Calculations on the Al4InPSb4(100) surface (I-4, tetragonal) (9.6 Å film) with r2SCAN yield a surface energy of 1.00 J/m².